Q: What does ωB97M-V/SMD//B3LYP-D4 with 12 explicit outer waters give for the aqueous [ZrCl$_5$(H$_2$O)]⁻ ion (octahedral, spin multiplicity 1)?
A: The total charge on the outer waters from IAO population analysis is 0.05 e.